With optB88-vdW//r²SCAN+rVV10, we obtain for the reaction MoCl5 → MoCl4* + Cl* at a full inhibitor layer of acetic acid (bound by AcOH → C2H3O2* + ½ H2; 6.7 per nm²), less one molecule per cell, on pristine Cu(111) (1.48 nm² supercell) (remark: not checked against measurements; the inhibitors move aside, over an unknown barrier; the top may be a constrained point on the way into the layer) a transition-state energy (relative to the separated reactants) of -1.14 eV and a shift of the transition-state energy by the inhibitor (inhibited less uninhibited surface, each at its best site) of 1.30 eV.

With ωB97M-V without VV10//ωB97X-D3(BJ), we obtain for gaseous ZrCl3(OPh) (name: trichloro(phenoxo)zirconium) (remark: not checked against measurements) a mean static electronic polarizability of 24.0 Å³.

Calculations on atomic Cl adsorbed on Si0.5Ge0.5(100)-(2×1), with one H on each dimer atom (surface coverage 0.82 /nm²) with r²SCAN+rVV10 (remark: one random arrangement of the alloy; a bond of the surface opens) yield a shortest bond from adsorbate Cl to surface Ge of 2.20 Å.

With r²SCAN, we obtain for a Zn atom (with a share of the trapped electrons; neighbours O at 1.91 and 1.97 Å; nearest metal In at 2.61 Å; 3.76 Å from the defect) at interstitial H (charge -1; as a hydroxyl; nearest metals Zn at 2.4 Å, Zn at 2.4 Å, Zn at 2.6 Å, Ga at 2.7 Å and Ga at 2.8 Å) in In-Ga-Zn oxide (amorphous, 1:3:6 metal atomic ratio) (remark: such values missed their lab check; a learned potential made the glass; metals trap two of the electrons, and in HSE06 such forms are almost never as stable as charge +1; includes a lasting rearrangement of the glass) a quadrupole coupling C_Q of ⁶⁷Zn of 41.2 MHz and a field-gradient asymmetry η of 0.35.

With B3LYP-D4/C-PCM, we obtain for the oxidation of the germanium model compound GeHF$_2$–GeH$_3$ at its Ge–Ge bond by the HO$_2$⁻ anion in water (stepwise oxidation mechanism, 3 additional explicit waters, etchant concentration 1 mol/L) (remark: this method missed its lab check; ωB97M-V's barriers for Ge and SiGe are far above those from measured etch rates) a Gibbs energy rise at 25 °C (between the two points that set ωB97M-V's barrier) of 77.4 kJ/mol.

With r²SCAN+rVV10, we obtain for cubic rocksalt (B1) Al$_{0.75}$Sc$_{0.25}$N with 4.17% boron substitution on the cation sublattice (zero stress, one Al$_{34}$Sc$_{12}$B$_2$N$_{48}$ special quasirandom structure (SQS)) (remark: this method missed its lab check) an energy relative to the wurtzite phase of 165.1 meV per formula unit.

Calculations on a single interstitial Zn atom in a-Al$_2$O$_3$ (E$_F$ = E$_g$/2 above the VBM) with PBEsol on r²SCAN geometries (remark: not checked against measurements; a learned potential made the glass) yield a most stable charge state of 2 e.

Calculations on a C atom (in a molecule with no bond to the surface; bonded to 3 H and C) of intact adsorbed acetic acid on α-cristobalite SiO2(101) with 4.9 single silanols per nm² (coverage 0.61 per nm²) with r²SCAN ΔSCF on r²SCAN+rVV10 geometries (remark: its lab check passed, but had no case like this) yield a core-level C 1s binding energy (from the vacuum level of the adsorbate-free surface, calibrated to one measured line) of 291.46 eV.

With GGA-PBEsol, we obtain for Rh$_3$W in P6$_3$/mmc (remark: not checked against measurements) a squared Drude plasma energy (along a) of 19.3 eV² and a squared Drude plasma energy (along c) of 23.8 eV².

Calculations on an O atom (neighbours Ga at 1.81 Å (which has 4 O), Zn at 2.03 Å (4 O), In at 2.04 Å (6 O); 2.33 Å from the defect) at interstitial H (charge -1; as H on metal; nearest metals Zn at 1.6 Å, Zn at 2.0 Å, Ga at 2.5 Å, In at 3.2 Å and In at 3.2 Å) in In-Ga-Zn oxide (amorphous, 4:2:3 metal atomic ratio) with HSE06 ΔSCF on r²SCAN geometries (remark: not checked against measurements; a learned potential made the glass; usually not the lowest form at this charge; without the cell's charged background, about 0.2 eV higher per unit of positive charge) yield a core-level O 1s binding-energy shift (relative to its element's mean in the defect-free film) of -0.31 eV.

With HSE06, we obtain for W on Ge's site in rutile GeO2 in P42/mnm (in its lowest form at each charge) (remark: the supercell may bias an open shell's anisotropy; not checked against measurements) a change in formation energy at a hydrostatic volume change of -1.5% (charge +1, Fermi level at the valence band top) of 134 meV, a change in formation energy at a hydrostatic volume change of +1.5% (charge +1, Fermi level at the valence band top) of -127 meV, a change in formation energy at -2% biaxial strain in the (001) plane (charge +1, Fermi level at the valence band top) of 114 meV, a change in formation energy at +2% biaxial strain in the (001) plane (charge +1, Fermi level at the valence band top) of -82 meV, a change in formation energy at -1% strain under uniaxial stress along [100] (charge +1, Fermi level at the valence band top) of 7 meV and a change in formation energy at +1% strain under uniaxial stress along [100] (charge +1, Fermi level at the valence band top) of -20 meV.

With PBE0-D3(BJ)//ωB97X-D3(BJ), we obtain for gaseous Sn(NH2)3 (name: triamidotin) (remark: not checked against measurements) a vertical ionization energy of 7.43 eV, a vertical electron affinity of 1.27 eV, an adiabatic electron affinity of 1.86 eV and an anion vertical detachment energy of 2.20 eV.

Calculations on the reaction CHCHCHCHCH* → CHCHCHCCH* + H* on Ni/Si-terminated NiSi(010) (axes b < a < c) with r²SCAN+rVV10//rev-vdW-DF2 (remark: not checked against measurements; the surface itself rearranges) yield a reaction energy (each species adsorbed separately) of -0.08 eV.

Calculations on a Ga atom (bonded to 4 O; 3.13 Å from the defect) at interstitial H (charge -1; as a hydroxyl; nearest metals Ga at 2.4 Å, Zn at 2.6 Å, In at 3.0 Å, Ga at 3.1 Å and Zn at 3.3 Å) in In-Ga-Zn oxide (amorphous, 1:3:2 metal atomic ratio) with r²SCAN (remark: such values missed their lab check; a learned potential made the glass; metals trap two of the electrons, and in HSE06 such forms are almost never as stable as charge +1; includes a lasting rearrangement of the glass) yield a quadrupole coupling C_Q of ⁷¹Ga of 9.6 MHz and a field-gradient asymmetry η of 0.67.

With r²SCAN ΔSCF, we obtain for the O atom (of those within 4 Å) whose 1s level changes most at an O vacancy (charge 0) in low-density a-InGaZnO$_4$ (ρ = 5.53 g/cm³) (remark: not checked against measurements; a learned potential made the glass; some sites may ionize in a larger cell; some sites include a lasting rearrangement of the glass) a core-level O 1s binding-energy shift (relative to its element's mean in the defect-free film, mean over 31 sites) of -0.10 eV, a core-level O 1s binding-energy shift (relative to its element's mean in the defect-free film, lowest of 31 sites) of -1.12 eV, a core-level O 1s binding-energy shift (relative to its element's mean in the defect-free film, highest of 31 sites) of 1.25 eV, a scatter (1σ) of the core-level O 1s binding-energy shift (over 31 sites) of 0.56 eV, a core-level O 1s binding-energy shift (relative to its element's mean in the defect-free film, mean over the 5 sites where it's bonded to 2 Ga and 1 Zn) of 0.14 eV and a core-level O 1s binding-energy shift (relative to its element's mean in the defect-free film, mean over the 4 sites where it's bonded to 2 In and 1 Ga) of -0.32 eV.

With r²SCAN+rVV10, we obtain for a short-circuited NbN(111)/Hf$_{0.5}$Zr$_{0.5}$O$_2$(001)/NbN(111) capacitor with a polar Pca2_1 film and N-terminated electrodes (8 cation planes thick, ordered alloy, rock-salt NbN strained to fit the film, abrupt single-domain model, polarization counted from cubic fluorite, at the interface that the polarization points toward) (remark: not checked against measurements; an electrode reconstructed; the film reconstructed here) a distance from the film's outermost cations to the electrode's first plane of 2.05 Å, a buckling of the electrode's first plane of 0.38 Å, a Bader charge of the nearer half of the electrode of -2.98 e/nm², a mean Bader charge of the film's outermost O of -1.26 e and a greatest height of the film's O beyond its outermost cations of 0.47 Å.

Calculations on a 6-atom Cu cluster on bare α-MoO3(010) (lowest form found, unreacted with the surface) with GGA-PBEsol (remark: the same calculation in r2SCAN+rVV10 missed its lab check; may include a change of the surface itself; an atom lies within the surface) yield an energy to detach one atom as an isolated adatom of 0.46 eV.

Calculations on the Langmuir–Hinshelwood reaction AlI$_2$* + Ti(N(CH$_3$)$_2$)2Cl$_2$* → AlClI$_2$* + Ti(N(CH$_3$)$_2$)2Cl* on the Al-terminated (110) facet of γ-phase TiAl with harmonic transition-state theory on RPBE//rev-vdW-DF2 yield a log10 of the backward rate constant in s⁻¹ (300 °C, per site at unit coverages) of 7.2.

With LAK on r²SCAN geometries, we obtain for a Zn atom (bonded to 5 O at 2.01 to 2.25 Å) in amorphous In-Ga-Zn oxide (In:Ga:Zn = 5:1:3) (defect-free, quenched sample 3) (remark: such values missed their lab check; a learned potential made the glass) a quadrupole coupling C_Q of ⁶⁷Zn of -10.6 MHz.

Calculations on the gas-phase reaction In(OEt)3 → In(OH)(OEt)2 + C2H4 with ωB97M(2)//PBE0-D3(BJ) (remark: not checked against measurements) yield a reaction enthalpy at 298 K of 54.5 kJ/mol.

With ωB97M-V//ωB97X-D3(BJ), we obtain for the gas-phase dissociative ionization e⁻ + Ge(iPr)Cl3 → Ge(iPr)Cl2⁺ + Cl + 2 e⁻ (remark: not checked against measurements) a thermochemical threshold energy at 0 K of 11.45 eV.

With r²SCAN + Boltzmann transport with a constant mean free path, we obtain for CuYP$_2$ in P4/nmm (at the r2SCAN equilibrium geometry) (remark: not checked against measurements) a transverse orbital magnetoresistance Δρ/ρ (averaged over three axes, with field times mean free path at 100 T nm) of 0.77 %, a transverse orbital magnetoresistance Δρ/ρ (averaged over three axes, with field times mean free path at 1000 T nm) of 40 %, a longitudinal orbital magnetoresistance Δρ/ρ (averaged over three axes, with field times mean free path at 100 T nm) of 0.12 % and a longitudinal orbital magnetoresistance Δρ/ρ (averaged over three axes, with field times mean free path at 1000 T nm) of 1.7 %.

Calculations on an isolated pair of neutral V and Os atoms (lowest electronic state found, head-on collision, by centre-of-mass energy) with scalar-relativistic Hartree-Fock (remark: not checked against measurements) yield a distance of closest approach (at 300 eV) of 0.845 Å, a distance of closest approach (at 1000 eV) of 0.634 Å and a distance of closest approach (at 3000 eV) of 0.4546 Å.

Calculations on the reaction SiH3Cl(g) → SiH3* + Cl* (dissociative adsorption) at the two atoms of one dimer (bare Si and bare Si) on otherwise H-saturated Si(001)(2×1) (2.36 nm² surface cell) with transition-state theory on HSE06-D3(BJ)//r²SCAN+rVV10 with a ωB97M-V cluster correction (remark: r2SCAN+rVV10 missed its lab check on barriers) yield a log10 of the rate constant of crossing the barrier in s⁻¹ (from the adsorbed state, 800 °C) of 11.0 and a log10 of the rate constant of crossing the barrier in s⁻¹ (from the adsorbed state, 1000 °C) of 11.3.